Compound, Space group, System, Functional, Remark, Result
GaMoO2, P21/m, -, r2SCAN, -, formation energy -1.61 eV/atom
Bi₂Se₅, #147, -, r2SCAN+rVV10, -, calculated Eg 0.71 eV
Ag2HfSiO5, P21/c, -, r2SCAN+rVV10, -, volume per atom 12.9 Å3/atom
Ba₅C₂F₂, #166, -, r2SCAN, -, maximum on-site magnetic moment 0.04 μ_B; saturation magnetization 0.00 T; abs((N_↑ − N_↓)/(N_↑ + N_↓)) at EF 0.00 %
CdScPrH₇, #12, treated as non-magnetic, r2SCAN+rVV10, -, formation energy -0.41 eV/atom
V₂ZrS₅, #2, -, r2SCAN+rVV10, the magnetic order is undecided, maximum on-site magnetic moment 1.88 μ_B; saturation magnetization 0.25 T; abs((N_↑ − N_↓)/(N_↑ + N_↓)) at EF 100 %; energy change from FM to the most stable non-FM ordering 0.0 meV per magnetic atom
Bi₃RhCa₃, #161, -, r2SCAN, -, ρ 7.14 g/cc; energy relative to competing phases 178 meV/atom; atomization energy per atom 3.30 eV/atom; density of states at the Fermi level 0.27 per eV per atom
Be₂CoSi, #119, -, r2SCAN, -, calculated Eg 0.00 eV